Computed values

With DFT-PBEsol, we obtain for SrSnSe₂ [Pmc2₁] a cell volume per atom of 29 Å^3/atom. With DFT-r2SCAN, we obtain for HfAgSi₂ [P4/nmm] a compression modulus of 129 GPa. With PET-OMAD-S (machine-learned potential), we obtain for Nb₂Rh₂AlSb [I4̄2d] a Hill shear modulus of 81.83 GPa, a VRH Young's modulus of 212.6 GPa, an elastic stiffness constant C11 of 280.0 GPa, an elastic stiffness constant C12 of 126.5 GPa, an elastic stiffness constant C13 of 124.2 GPa and an elastic stiffness constant C33 of 279.1 GPa. Calculations on LaZn₃O₄ [Pm3̄n] with DFT-PBEsol yield a formation enthalpy of -1.7 eV atom⁻¹. Calculations on Na2SrBe2F8 [R-3m] (+2.4% shear strain between [11-20] and [1-100]) with DFT-PBEsol (remark: doubtful: the cell's symmetry or starting geometry may have kept it from a lower structure) yield a calculated band gap Eg of 7.0 eV. With DFT-HSE06, we obtain for ScAl₂BP₄ [Imm2] a calculated band gap Eg of 0.0 eV. With DFT-HSE06, we obtain for LiCa2RuO6 [I4/m] (remark: doubtful: the cells may differ in a second way, such as a distortion that only some of them made, so their differences needn't come from the stated change) a cell volume per atom of 11 Å^3/atom. With DFT-PBEsol, we obtain for FeIrPtGa [F4̄3m] a formation enthalpy of -0.2 eV atom⁻¹. Calculations on BeMnO₂ [I4̄2d] (at the lattice parameters of BeMgO₂) with DFT-PBEsol yield a compression modulus of 201 GPa. With DFT-PBEsol, we obtain for CoTe5 [Cmmm] a formation enthalpy of 0.0 eV atom⁻¹. With PBEsol+DMFT, we obtain for HfNb₃Co₈Cu₄ [Pm3̄m] (at the lattice parameters of HfNb₃Co₈Al₄) a maximum dynamically screened moment of a d shell in the paramagnetic state of 0.171 μ_B, a maximum short-time (τ = 0) d-shell moment of 1.738 μ_B and a quasiparticle mass renormalization of 1.435. With DFT-PBEsol, we obtain for NbMnNi2 [I4/mmm] (remark: without LO-TO splitting) a highest phonon wavenumber at q = 0 (without LO–TO splitting) of 265 1/cm.